Computed values

We ran OFR2 on tetragonal ZrAl<sub>2</sub>Ge (zirconium aluminum germanide) [I4/mmm] and found that its G is 69 GPa and its E is 172 GPa. When tetragonal CuGeInSe<sub>4</sub> [I-4] is calculated with r²SCAN+rVV10, the G is 20 GPa and the E is 52 GPa. We ran r2SCAN on Gd2ZrO5 [Cmcm] and found that its G is 44 GPa and its E is 120 GPa. We ran r2SCAN on MoFeSi [Pnma] and found that its G is 101 GPa and its E is 260 GPa. We ran r2SCAN on cubic intermetallic Dy<sub>4</sub>CoAl [F-43m] and found that its G is 31 GPa and its E is 79 GPa. We ran r²SCAN+U on thortveitite-type manganese(II) diarsenate and found that its G is 43 GPa and its E is 114 GPa. We ran r2SCAN on orthorhombic intermetallic La<sub>2</sub>NiSn<sub>6</sub> [Amm2] and found that its G is 42 GPa and its E is 104 GPa. We ran r2SCAN on tetragonal Ti<sub>6</sub>Ga<sub>2</sub>N (titanium gallium nitride) [P4/mmm] and found that its G is 62 GPa and its E is 163 GPa. When hexagonal intermetallic RuOs [P-6m2] is calculated with r2SCAN, the G is 242 GPa and the E is 602 GPa. When Co21In2B6 [Fm-3m] is calculated with r2SCAN, the G is 72 GPa and the E is 193 GPa. We ran r2SCAN on monoclinic NiPtSi<sub>2</sub> (nickel platinum silicide) [P2<sub>1</sub>/m] and found that its G is 86 GPa and its E is 225 GPa. We ran r2SCAN on orthorhombic CuNi<sub>3</sub>O<sub>6</sub> (copper nickel oxide) [Cmmm] and found that its G is 80 GPa and its E is 214 GPa. When TlSe-type thallium indium sulfide is calculated with r2SCAN, the G is 13 GPa and the E is 34 GPa. When rhombohedral NOTi<sub>3</sub> [R3c] is calculated with r2SCAN, the G is 125 GPa and the E is 318 GPa. When delafossite AgO<sub>2</sub>Sc [R-3m] is calculated with r2SCAN, the G is 39.8 GPa and the E is 109 GPa. We ran r²SCAN+rVV10 on CdSnGeAsP [P1] and found that its G is 31 GPa and its E is 81 GPa.